Compound & Space group & Case & Theory & Density of states within about 0.4 eV of the Fermi level [states/eV per atom] \\
\hline
D022 TaAl3 & - & - & r2SCAN+D3(BJ) & 0.154 \\
ZrGa2-type TiAl2 & - & Ag_Ti center, 12.5% Ag doping & WC & 0.483 \\
Ti15RhAl8C8 & P3m1 & - & r2SCAN & 0.448 \\
PdZn3 & I4/mmm & neutral Pd vacancy, 36-atom cell & r2SCAN+D3(BJ) & 0.232 \\